[LAK on r²SCAN geometries] amorphous InGaZnO4, O atom (bonded to 1 In, 1 Ga and 2 Zn; 2.98 Å from the defect) at interstitial H (charge -1; as H on metal; nearest metals Zn at 1.6 Å, In at 1.9 Å, Zn at 2.6 Å, Ga at 3.0 Å and In at 3.3 Å) (remark: such values missed their lab check; a learned potential made the glass; usually not the lowest form at this charge): quadrupole coupling C_Q of ¹⁷O = 2.05 MHz